Calculated properties

1. bare MgO (100) substrate, I atom (bonded to Si, and to Mg of the surface; one of 2 alike) of intact adsorbed SiH2I2, adsorption density 0.71 nm⁻²: HSE06 ΔSCF on r2SCAN+rVV10 geometries (remark: not checked against measurements) I 3d5/2 XPS chemical shift referenced to the I atom bonded to Si in the free SiH2I2 molecule -2.82 eV
2. TaO(OH)2-NHTaO(OH)2 + HO2⁻ in water, Ta-N cleavage with the O-O bond of HO2⁻ preserved (cluster model of the oxidized surface of a nitride of Ta), 3 additional explicit waters, etchant concentration 1 mol/L, via initial coordination of the entering group to the metal: PBE0-D3(BJ)/SMD//B3LYP-D4 (remark: this method missed its lab check; includes the metal's uptake of water; the metal may hold too few waters; forms with a further bridge, which can be much lower, were left out) TS4 Gibbs energy ΔG referenced to the separate reactants at 25 °C (Ta–N bond rupture) -114.4 kJ mol⁻¹, G_rel of the product complex (25 °C, reference: infinitely separated reactants) -187.2 kJ mol⁻¹
3. aqueous equilibrium [Ge(HPO4)(OH)3]⁻ + H3PO4 ⇌ [Ge(H2PO4)2(OH)3]⁻, ligand, in any protonation state: phosphate: DLPNO-CCSD(T)/CBS//B3LYP-D4 plus ωB97M-V/SMD solvation with no outer waters (remark: not checked against measurements, and ωB97M-V/SMD's mean absolute error on binding constants is 9.3 log units) decimal logarithm of the equilibrium constant K at 25 °C 1.0
4. C (Fd-3m), W at a substitutional site, q = -1, spin S = 1/2: GGA-PBEsol (remark: rough, as its electronic state depends on the k-points; rough, as its distortion may be an artifact of one k-point; the force constants are rough; sensitive to a small gap between the defect's levels) on-site force constant of W along the softest direction 47.5 eV/Å², intermediate principal on-site spring constant k_mid of tungsten 49.1 eV/Å², on-site force constant of W along the stiffest direction 58.4 eV/Å²
5. α-quartz SiO2 (P3221), S-vacancy pair (S_O–V_O), charge +1, spin 1/2, about C1 symmetry, nucleus: O with 2 Si at 1.61 Å, 4.64 Å from the atom with the most spin: DD-PBE0 on HSE06 geometries (remark: this charge is never the stable one) isotropic ¹⁷O HFCC -12.4 MHz, axial component of the ¹⁷O hyperfine tensor, (A∥ − A_iso)/2 -1.21 MHz, ¹⁷O quadrupolar coupling constant CQ -5.49 MHz, net unpaired spin inside the atomic Voronoi polyhedron 0.009 electrons
6. SiGe (F-43m) with 6.25% of the Si atoms replaced by S (1.5×10²¹ cm⁻³), ordered alloy, neutral dopants in a periodic supercell, undoped r2SCAN lattice parameters, -43m site symmetry: r²SCAN (remark: not checked against measurements; another form is close in energy, and other methods may prefer it) average S nearest-neighbor distance 2.527 Å, S off-center displacement 0.00 Å, mean nearest-neighbour distance at the substitution site in the pristine host 2.402 Å, mean linear strain ε_lin if the fixed-cell constraint were released 0.169 %, fractional lattice constant change divided by dopant number density 1.15 Å^3, calculated lattice-strain component of ΔEg upon doping 0.008 eV
7. In at the bcc Mo Σ17 (530)[001] symmetric tilt grain boundary, 1 solute atom per 0.87 nm²: GGA-PBEsol (remark: only its sign in r2SCAN was checked against measurements) ΔW_sep per solute atom (Rice-Wang), solute at the most stable site of either fracture surface, negative for embrittlement -2.05 eV
8. MoP (P-6m2), Ni on P's site, rich limits set by the pure elements or spontaneous vacancies, ignoring other compounds: r²SCAN (remark: not checked against measurements) Ni impurity formation energy in the Mo-rich limit, referenced to bulk Ni 1.29 eV, Ni impurity formation energy in the P-rich limit, referenced to bulk Ni 2.70 eV